Calculations on interstitially dissolved O at the Σ3 (112)[1$\bar{1}$0] symmetric tilt grain boundary in CsCl-type NiAl (number of solute atoms per unit GB area = 1.24 nm⁻²) with RPBE (remark: not checked against measurements) yield an energy of segregation from the same kind of site in bulk NiAl to the most stable site (negative if bound) of -0.97 eV.